{"formula": "scheelite-type barium molybdate", "sg": "I41/a", "xc": "r2SCAN", "calculated E_gap [eV]": 4.51, "lab value": "optical gap 4.5 eV (scheelite, powder, ball-milled 5 h at 500 rpm, crystallite size 24 nm, UV-Vis absorption)"}
{"formula": "In2H2IBr3", "sg": "P3m1", "case": "in the Sc2H2IBr3 lattice", "xc": "r2SCAN+D3(BJ)", "calculated E_gap [eV]": 0.00}
{"formula": "Al4NiCo3", "sg": "Im-3m", "xc": "HSE06", "calculated E_gap [eV]": 0.00}
{"formula": "In3NAsSb", "sg": "P3m1", "case": "+1% uniaxial strain along [1-100], other dimensions held", "xc": "HSE06", "calculated E_gap [eV]": 0.00}